Simulation summary

- gas-phase reaction Li(NEt2) → LiH + EtN=CHMe: transition-state theory on ωB97M(2)//PBE0-D3(BJ) (remark: not checked against measurements; the saddle lies below the separated products) log10 k_uni (s⁻¹) in the high-pressure limit at 200 °C 2.8, log10 k_uni (s⁻¹) in the high-pressure limit at 300 °C 5.4, log10 k_uni (s⁻¹) in the high-pressure limit at 400 °C 6.7
- the gas-phase reaction SiH2Br2 → SiHBr + HBr: transition-state theory on ωB97M(2)//ωB97M-V (remark: not checked against measurements) log10 k_uni (s⁻¹) in the high-pressure limit at 200 °C -16.7, log10 k_uni (s⁻¹) in the high-pressure limit at 300 °C -11.3, log10 k_uni (s⁻¹) in the high-pressure limit at 400 °C -7.5
- the gas-phase reaction RhHF2 → RhF + HF: transition-state theory on ωB97M(2)//PBE0-D3(BJ) (remark: not checked against measurements) log10 k_uni (s⁻¹) in the high-pressure limit at 200 °C 4.2, log10 k_uni (s⁻¹) in the high-pressure limit at 300 °C 5.9, log10 k_uni (s⁻¹) in the high-pressure limit at 400 °C 7.0
- the gas-phase reaction As(nPr)3 → AsH(nPr)2 + propene: transition-state theory on ωB97M-V//PBE0-D3(BJ) (remark: not checked against measurements) log10 k_uni (s⁻¹) in the high-pressure limit at 200 °C -17.2, log10 k_uni (s⁻¹) in the high-pressure limit at 300 °C -11.7, log10 k_uni (s⁻¹) in the high-pressure limit at 400 °C -7.9
- gas-phase reaction Y(NHMe)3 → YH(NHMe)2 + HN=CH2: transition-state theory on r2SCAN-D4//PBE0-D3(BJ) (remark: not checked against measurements; the saddle lies below the separated products) log10 k_uni (s⁻¹) in the high-pressure limit at 200 °C -5.2, log10 k_uni (s⁻¹) in the high-pressure limit at 300 °C -1.1, log10 k_uni (s⁻¹) in the high-pressure limit at 400 °C 1.7
- gas-phase reaction Li(OtBu) → Li(OH) + Me2C=CH2: transition-state theory on ωB97M(2)//PBE0-D3(BJ) (remark: not checked against measurements) log10 k_uni (s⁻¹) in the high-pressure limit at 200 °C -13.7, log10 k_uni (s⁻¹) in the high-pressure limit at 300 °C -8.9, log10 k_uni (s⁻¹) in the high-pressure limit at 400 °C -5.4
- gas-phase reaction In(NHMe)3 → InH(NHMe)2 + HN=CH2: transition-state theory on PBE0-D3(BJ) (remark: not checked against measurements) log10 k_uni (s⁻¹) in the high-pressure limit at 200 °C -5.3, log10 k_uni (s⁻¹) in the high-pressure limit at 300 °C -2.1, log10 k_uni (s⁻¹) in the high-pressure limit at 400 °C 0.2
- the gas-phase reaction BMe2(nPr) → BHMe2 + propene: transition-state theory on r2SCAN-D4//ωB97M-V (remark: not checked against measurements; the saddle lies below the separated products) log10 k_uni (s⁻¹) in the high-pressure limit at 200 °C -1.7, log10 k_uni (s⁻¹) in the high-pressure limit at 300 °C 0.8, log10 k_uni (s⁻¹) in the high-pressure limit at 400 °C 2.5
- the gas-phase reaction Ta(tBu)Cl4 → TaHCl4 + Me2C=CH2: transition-state theory on PBE0-D3(BJ) (remark: not checked against measurements; the saddle lies below the separated products) log10 k_uni (s⁻¹) in the high-pressure limit at 200 °C 2.3, log10 k_uni (s⁻¹) in the high-pressure limit at 300 °C 4.1, log10 k_uni (s⁻¹) in the high-pressure limit at 400 °C 5.3
- the gas-phase reaction GeH3Cl → GeH2 + HCl: transition-state theory on ωB97M-V//PBE0-D3(BJ) (remark: not checked against measurements) log10 k_uni (s⁻¹) in the high-pressure limit at 200 °C -11.2, log10 k_uni (s⁻¹) in the high-pressure limit at 300 °C -6.7, log10 k_uni (s⁻¹) in the high-pressure limit at 400 °C -3.6
- the gas-phase reaction Lu(OiPr)3 → Lu(OH)(OiPr)2 + propene: transition-state theory on ωB97M-V//PBE0-D3(BJ) (remark: not checked against measurements) log10 k_uni (s⁻¹) in the high-pressure limit at 200 °C -18.0, log10 k_uni (s⁻¹) in the high-pressure limit at 300 °C -12.6, log10 k_uni (s⁻¹) in the high-pressure limit at 400 °C -8.9
- gas-phase reaction SbH2(OtBu) → SbH + tBuOH: transition-state theory on ωB97M-V//PBE0-D3(BJ) (remark: not checked against measurements; the products need a change of spin) log10 k_uni (s⁻¹) in the high-pressure limit at 200 °C -8.3, log10 k_uni (s⁻¹) in the high-pressure limit at 300 °C -4.5, log10 k_uni (s⁻¹) in the high-pressure limit at 400 °C -1.9
- gas-phase reaction GeMe3(OiPr) → GeMe3(OH) + propene: transition-state theory on ωB97M-V//PBE0-D3(BJ) (remark: not checked against measurements) log10 k_uni (s⁻¹) in the high-pressure limit at 200 °C -15.2, log10 k_uni (s⁻¹) in the high-pressure limit at 300 °C -10.1, log10 k_uni (s⁻¹) in the high-pressure limit at 400 °C -6.5
- gas-phase reaction PH2(NCO) → PH + HNCO: transition-state theory on CCSD(T)//PBE0-D3(BJ) (remark: not checked against measurements; the products need a change of spin) log10 k_uni (s⁻¹) in the high-pressure limit at 200 °C -16.5, log10 k_uni (s⁻¹) in the high-pressure limit at 300 °C -11.2, log10 k_uni (s⁻¹) in the high-pressure limit at 400 °C -7.5
- gas-phase reaction Mo(OEt)4 → Mo(OH)(OEt)3 + C2H4: transition-state theory on ωB97M(2)//PBE0-D3(BJ) (remark: not checked against measurements) log10 k_uni (s⁻¹) in the high-pressure limit at 200 °C -14.8, log10 k_uni (s⁻¹) in the high-pressure limit at 300 °C -9.8, log10 k_uni (s⁻¹) in the high-pressure limit at 400 °C -6.2
- gas-phase reaction SiCl3(OiPr) → SiCl3(OH) + propene: transition-state theory on ωB97M-V//PBE0-D3(BJ) (remark: not checked against measurements) log10 k_uni (s⁻¹) in the high-pressure limit at 200 °C -10.7, log10 k_uni (s⁻¹) in the high-pressure limit at 300 °C -6.4, log10 k_uni (s⁻¹) in the high-pressure limit at 400 °C -3.3
- the gas-phase reaction TaCl4(NiPr2) → TaCl4(NHiPr) + propene: transition-state theory on ωB97M-V//PBE0-D3(BJ) (remark: not checked against measurements) log10 k_uni (s⁻¹) in the high-pressure limit at 200 °C -7.3, log10 k_uni (s⁻¹) in the high-pressure limit at 300 °C -3.5, log10 k_uni (s⁻¹) in the high-pressure limit at 400 °C -0.9
- gas-phase reaction Mo(NEtMe)5 → MoH(NEtMe)4 + MeN=CHMe: transition-state theory on ωB97M-V//PBE0-D3(BJ) (remark: not checked against measurements) log10 k_uni (s⁻¹) in the high-pressure limit at 200 °C -0.7, log10 k_uni (s⁻¹) in the high-pressure limit at 300 °C 1.7, log10 k_uni (s⁻¹) in the high-pressure limit at 400 °C 3.4
- gas-phase reaction GeCl3(NEt2) → GeCl3(NHEt) + C2H4: transition-state theory on ωB97M-V//PBE0-D3(BJ) (remark: not checked against measurements) log10 k_uni (s⁻¹) in the high-pressure limit at 200 °C -20.1, log10 k_uni (s⁻¹) in the high-pressure limit at 300 °C -14.2, log10 k_uni (s⁻¹) in the high-pressure limit at 400 °C -10.1
- gas-phase reaction AlCl2(NEt2) → AlHCl2 + EtN=CHMe: transition-state theory on r2SCAN-D4//PBE0-D3(BJ) (remark: not checked against measurements; the saddle lies below the separated products) log10 k_uni (s⁻¹) in the high-pressure limit at 200 °C -0.9, log10 k_uni (s⁻¹) in the high-pressure limit at 300 °C 1.6, log10 k_uni (s⁻¹) in the high-pressure limit at 400 °C 3.4
- gas-phase reaction AsH2(NiPr2) → AsH3 + iPrN=CMe2: transition-state theory on ωB97M(2)//PBE0-D3(BJ) (remark: not checked against measurements) log10 k_uni (s⁻¹) in the high-pressure limit at 200 °C -15.2, log10 k_uni (s⁻¹) in the high-pressure limit at 300 °C -10.2, log10 k_uni (s⁻¹) in the high-pressure limit at 400 °C -6.6
- the gas-phase reaction SeH(OMe) → SeH2 + HCHO: transition-state theory on CCSD(T)//ωB97M-V (remark: not checked against measurements) log10 k_uni (s⁻¹) in the high-pressure limit at 200 °C -14.8, log10 k_uni (s⁻¹) in the high-pressure limit at 300 °C -10.0, log10 k_uni (s⁻¹) in the high-pressure limit at 400 °C -6.6
- the gas-phase reaction AlH3 → AlH + H2: transition-state theory on CCSD(T)//PBE0-D3(BJ) (remark: not checked against measurements) log10 k_uni (s⁻¹) in the high-pressure limit at 200 °C -15.5, log10 k_uni (s⁻¹) in the high-pressure limit at 300 °C -10.3, log10 k_uni (s⁻¹) in the high-pressure limit at 400 °C -6.6
- the gas-phase reaction BiH2(NMe2) → BiH + HNMe2: transition-state theory on PBE0-D3(BJ) (remark: not checked against measurements; the products need a change of spin) log10 k_uni (s⁻¹) in the high-pressure limit at 200 °C -1.3, log10 k_uni (s⁻¹) in the high-pressure limit at 300 °C 1.2, log10 k_uni (s⁻¹) in the high-pressure limit at 400 °C 3.0
- the gas-phase reaction SiMe2(OMe)2 → SiHMe2(OMe) + HCHO: transition-state theory on ωB97M(2)//PBE0-D3(BJ) (remark: not checked against measurements) log10 k_uni (s⁻¹) in the high-pressure limit at 200 °C -20.9, log10 k_uni (s⁻¹) in the high-pressure limit at 300 °C -15.0, log10 k_uni (s⁻¹) in the high-pressure limit at 400 °C -10.8
- gas-phase reaction Si2H6 → SiH(SiH3) + H2: transition-state theory on CCSD(T)//PBE0-D3(BJ) (remark: not checked against measurements; the saddle lies below the separated products) log10 k_uni (s⁻¹) in the high-pressure limit at 200 °C -9.8, log10 k_uni (s⁻¹) in the high-pressure limit at 300 °C -5.5, log10 k_uni (s⁻¹) in the high-pressure limit at 400 °C -2.5
- gas-phase reaction AsH2(NMe2) → AsH + HNMe2: transition-state theory on ωB97M(2)//PBE0-D3(BJ) (remark: not checked against measurements; the products need a change of spin) log10 k_uni (s⁻¹) in the high-pressure limit at 200 °C -6.6, log10 k_uni (s⁻¹) in the high-pressure limit at 300 °C -3.1, log10 k_uni (s⁻¹) in the high-pressure limit at 400 °C -0.7
- gas-phase reaction BiH2(NHMe) → BiH3 + HN=CH2: transition-state theory on ωB97M(2)//PBE0-D3(BJ) (remark: not checked against measurements) log10 k_uni (s⁻¹) in the high-pressure limit at 200 °C -19.3, log10 k_uni (s⁻¹) in the high-pressure limit at 300 °C -13.6, log10 k_uni (s⁻¹) in the high-pressure limit at 400 °C -9.6
- gas-phase reaction SnH3Br → SnH2 + HBr: transition-state theory on CCSD(T)//PBE0-D3(BJ) (remark: not checked against measurements) log10 k_uni (s⁻¹) in the high-pressure limit at 200 °C -7.1, log10 k_uni (s⁻¹) in the high-pressure limit at 300 °C -3.4, log10 k_uni (s⁻¹) in the high-pressure limit at 400 °C -0.8
- the gas-phase reaction GaCl2(NEt2) → GaCl2(NHEt) + C2H4: transition-state theory on PBE0-D3(BJ) (remark: not checked against measurements) log10 k_uni (s⁻¹) in the high-pressure limit at 200 °C -18.4, log10 k_uni (s⁻¹) in the high-pressure limit at 300 °C -12.8, log10 k_uni (s⁻¹) in the high-pressure limit at 400 °C -8.8
- gas-phase reaction InEtCl2 → InHCl2 + C2H4: transition-state theory on PBE0-D3(BJ) (remark: not checked against measurements) log10 k_uni (s⁻¹) in the high-pressure limit at 200 °C -10.4, log10 k_uni (s⁻¹) in the high-pressure limit at 300 °C -6.3, log10 k_uni (s⁻¹) in the high-pressure limit at 400 °C -3.4